First-principles data

| compound | space group | system | functional | remark | result |
|---|---|---|---|---|---|
| Zn₅SeS₄ | P3m1 | evaluated at temperature T = 600 K | r2SCAN | - | heat-carrier mean free path (median) 140 nm; median vg of heat-carrying phonons 2.5 km/s; median τ of heat-carrying phonons 43 ps |
| Ga₃O₃(PO₄) | R3m | evaluated at temperature T = 600 K | r2SCAN | - | a-axis lattice thermal conductivity of a single 100 nm grain 2.6 W/mK; lattice contribution to the thermal conductivity along b within one grain of size 100 nm 2.6 W/mK; intragrain lattice thermal conductivity along c for a grain size of 100 nm 2.3 W/mK |
| BaPdGe₃ | I4mm | - | r2SCAN | - | pressure shift rate of the highest-frequency vibrational mode 3.7 cm-1/GPa; mode gamma of the highest-energy phonon 1.35; lowest mode gamma of vibrations at 50 cm-1 or higher 1.1; volumetric elastic modulus 74 GPa |
| Ga₄GeSb₂Te | I-42m | evaluated at temperature T = 600 K | r2SCAN+rVV10 | - | a-axis lattice thermal conductivity of a single 100 nm grain 3.6 W/mK; lattice contribution to the thermal conductivity along b within one grain of size 100 nm 3.6 W/mK; intragrain lattice thermal conductivity along c for a grain size of 100 nm 3.0 W/mK |
| Ra₂ScO₃F | I4mm | evaluated at temperature T = 600 K | r2SCAN | - | 50% thermal conductivity accumulation frequency 41 cm-1; 90% thermal conductivity accumulation frequency 313 cm-1 |
| Ba₂Mg₂As₂O | C2/m | - | r2SCAN | - | max. polar LO freq. 603 cm-1 |
| SrMg₂As₂ | P-3m1 | hole-type charge carriers | HSE06 + SOC | - | highest power factor normalised by the relaxation time at 300 K 5.9 ×10¹⁰ W/(m K² s); highest power factor normalised by the relaxation time at 600 K 21 ×10¹⁰ W/(m K² s); highest power factor normalised by the relaxation time at 900 K 42 ×10¹⁰ W/(m K² s) |
| Pb₂O₃ | Pnma | - | r2SCAN | has imaginary modes | high-frequency dielectric constant 8.31; RI 2.88; optical birefringence 0.054; reflectivity below the band gap 0.235; electronic polarisability 12.7 Å³ per formula unit; max. polar LO freq. 555 cm-1 |
| SrGa₂Te₄ | I422 | - | r2SCAN+rVV10 and r2SCAN | - | frequency ω of the strongest infrared-active mode 183 cm-1; highest infrared intensity among the vibrational modes 579 km/mol; sum of IR intensities 1327 km/mol; max. polar LO freq. 221 cm-1 |
| orthorhombic La2CoO4 | Cmce | - | r2SCAN+U and HSE06 | - | high-frequency dielectric constant 4.57; ionic dielectric constant 32.4; RI 2.14; optical birefringence 0.081; reflectivity below the band gap 0.131; electronic polarisability 12.6 Å³ per formula unit |
| Ba₂YAg₅Se₆ | C2/m | evaluated at temperature T = 300 K | r2SCAN+rVV10 | - | a-axis lattice thermal conductivity of a single 100 nm grain 0.47 W/mK; lattice contribution to the thermal conductivity along b within one grain of size 100 nm 0.59 W/mK; intragrain lattice thermal conductivity along c for a grain size of 100 nm 0.46 W/mK |
| CuIn₂AsTe₂ | I-4m2 | - | r2SCAN+rVV10 | - | u_rms,∥c(Cu, 298 K) 0.138 Å; rms thermal displacement of Cu atoms normal to the c axis at 298 K 0.130 Å; u_rms,∥c(In, 298 K) 0.116 Å; rms thermal displacement of In atoms normal to the c axis at 298 K 0.116 Å; u_rms,∥c(As, 298 K) 0.111 Å; rms thermal displacement of As atoms normal to the c axis at 298 K 0.107 Å |